DFT results

* Si22C22O33H66 supercell representing low-k OSG (SiCOH) with one terminal methyl per Si, one NO molecule, at the bottleneck in one periodic cell, closest contact 2.39 Å between O of the gas and H of the glass, opening centred 2.22 Å from the nearest atom of the undisturbed structure: r2SCAN+rVV10 (remark: not checked against measurements; the glass is a bond-switching model; the search can miss sites where the gas takes an electron or reacts; the gas only turns or shifts at the saddle; the barrier is only a lower bound for its path; a lower path may be missing) activation energy for permeation, from the gas phase to the top of the easiest path through the glass 0.08 eV, bottleneck energy of the easiest diffusion path through the glass, relative to the most stable site 0.36 eV, change in the permeation barrier due to zero-point motion 0.03 eV
* amorphous TiSi2O6, one Cl2 molecule, at one cell's bottleneck, in a ring of 2 Ti, 4 Si and 6 O atoms, centred 2.27 Å from the nearest atom of the undisturbed glass, closest contact Cl to O 2.69 Å: PBE0-D3(BJ) on r2SCAN+rVV10 geometries (remark: not checked against measurements; a learned potential made the glass; bonds of the glass change; for the intact gas, which may also react with the glass) activation energy for permeation, from the gas phase to the top of the easiest path through the glass 1.67 eV, bottleneck energy of the easiest diffusion path through the glass, relative to the most stable site 2.25 eV
* amorphous phase of MgSiO3, one Kr atom, at one cell's bottleneck, in a ring of 3 Mg, 6 Si and 9 O atoms, centred 1.11 Å from the nearest atom of the undisturbed glass, closest contact Kr to O 2.61 Å: PBE0-D3(BJ) on r2SCAN+rVV10 geometries (remark: not checked against measurements; a learned potential made the glass; bonds of the glass change; a lower path may be missing) activation energy for permeation, from the gas phase to the top of the easiest path through the glass 4.24 eV, bottleneck energy of the easiest diffusion path through the glass, relative to the most stable site 3.16 eV
* amorphous Si52N56H16 (a model of Si-rich SiN:H at 13 at.% H concentration), one NH3 molecule, at the bottleneck in one periodic cell, closest contact 1.57 Å between H of the gas and N of the glass, opening centred 1.74 Å from the nearest atom of the undisturbed structure: rev-vdW-DF2 on r2SCAN+rVV10 geometries (remark: not checked against measurements; the glass is a bond-switching model; for the intact gas, which may also react with the glass; the gas reacts beyond the saddle; a lower path may be missing) activation energy for permeation, from the gas phase to the top of the easiest path through the glass 4.30 eV, bottleneck energy of the easiest diffusion path through the glass, relative to the most stable site 4.82 eV
* amorphous Al2SiO5, one H2O molecule, at one cell's bottleneck, in a ring of 5 Al, 3 Si and 8 O atoms, centred 1.45 Å from the nearest atom of the undisturbed glass, closest contact H to O 1.65 Å: r2SCAN on r2SCAN+rVV10 geometries (remark: not checked against measurements; a learned potential made the glass; bonds of the glass change; for the intact gas, which may also react with the glass; one of the path's saddles is unconfirmed, so the barrier may be too low; a lower path may be missing) activation energy for permeation, from the gas phase to the top of the easiest path through the glass 1.05 eV, bottleneck energy of the easiest diffusion path through the glass, relative to the most stable site 2.05 eV
* amorphous phase of As2Se3, one NH3 molecule, at the bottleneck in one periodic cell, closest contact 2.48 Å between N of the gas and As of the glass, opening centred 2.09 Å from the nearest atom of the undisturbed structure: rev-vdW-DF2 on r2SCAN+rVV10 geometries (remark: not checked against measurements; a learned potential made the glass; a lower path may be missing) activation energy for permeation, from the gas phase to the top of the easiest path through the glass 0.05 eV
* amorphous In2O3, one He atom, at one cell's bottleneck, in a ring of 4 In and 4 O atoms, centred 1.41 Å from the nearest atom of the undisturbed glass, closest contact He to In 2.17 Å: r2SCAN on r2SCAN+rVV10 geometries (remark: not checked against measurements; a learned potential made the glass; bonds of the glass change) activation energy for permeation, from the gas phase to the top of the easiest path through the glass 1.45 eV, bottleneck energy of the easiest diffusion path through the glass, relative to the most stable site 1.20 eV
* amorphous phase of GeSe2, one HCl molecule, at the bottleneck in one periodic cell, closest contact 2.02 Å between H of the gas and Se of the glass, opening centred 1.99 Å from the nearest atom of the undisturbed structure: rev-vdW-DF2 on r2SCAN+rVV10 geometries (remark: not checked against measurements; a learned potential made the glass; a lower path may be missing) activation energy for permeation, from the gas phase to the top of the easiest path through the glass 0.51 eV, bottleneck energy of the easiest diffusion path through the glass, relative to the most stable site 0.92 eV